Calculated properties

## a-InGaO (In:Ga = 1:2), O atom (neighbours Ga at 1.83 Å (which has 4 O), Ga at 1.84 Å (4 O), In at 2.18 Å (2 O); 3.45 Å from the defect) at an O vacancy holding one H (charge -1; as H on metal; the missing O was bonded to 2 In and 1 Ga; nearest metals Ga at 1.6 Å, In at 2.4 Å, In at 2.5 Å, Ga at 3.2 Å and Ga at 3.4 Å)
LAK ΔSCF on r²SCAN geometries results
remark: not checked against measurements; a learned potential made the glass; metals trap two of the electrons, and in HSE06 such forms are almost never as stable as charge +1; includes a lasting rearrangement of the glass; without the cell's charged background, about 0.2 eV higher per unit of positive charge
O 1s chemical shift in binding energy, referenced to the average of all O sites in the defect-free film: 0.27 eV

## amorphous InGaZnO_x (In/Ga/Zn molar ratio 3/2/1), In atom (bonded to 5 O; to 6 O without the defect; 2.46 Å from the defect) at an O vacancy holding one H (charge +1; as H on metal; the missing O was bonded to 1 In, 1 Ga and 2 Zn; nearest metals Ga at 1.9 Å, Zn at 2.3 Å, In at 2.5 Å, Zn at 2.6 Å and Ga at 3.2 Å)
r2SCAN results
remark: such values missed their lab check, which had only other elements; a learned potential made the glass; includes a lasting rearrangement of the glass; the sign means little, as η is near 1
quadrupole coupling constant C_Q of ¹¹⁵In: 146 MHz
η (EFG): 0.90

## baddeleyite-type HfO2, La_Hf–Y_Hf complex, charge -1, spin 1/2, about C1 symmetry, nucleus: O with 1 Hf at 2.06 Å, 1 O at 2.13 Å, 1 Y at 2.17 Å and 1 La at 2.30 Å, with the most spin
HSE06 results
remark: this charge is never the stable one
¹⁷O A-tensor eigenvalue of smallest magnitude: 35.0 MHz
¹⁷O principal hyperfine coupling constant (middle by magnitude): 36.4 MHz
¹⁷O A-tensor eigenvalue of largest magnitude: -232 MHz
core contribution to the ¹⁷O Fermi contact term: 76.6 MHz

## tetragonal BaTiO3 [P4mm], Au_Ti defect
DD-RSH-CAM results
remark: the perfect host is probably unstable at 0 K
dNN(Au–O) at q = +1: 1.94 Å
Au off-site displacement, q = +1: 0.21 Å
dNN(Au–O) at q = -1: 2.01 Å
Au off-site displacement, q = -1: 0.12 Å
dNN(Au–O) at q = -2: 2.15 Å
Au off-site displacement, q = -2: 0.11 Å